Calculated properties

We ran PET-OMAD-S (machine-learned potential) on the point defect Bi_Te (site 2 of 4) in monoclinic Ge7SSe2Te4 [Cm, No. 8] (on 1 of 12 sublattice sites) (remark: doubtful: it relaxed to a cell whose proportions differ from the given one's by over 8%) and found that its substitutional energy is 0.87 eV.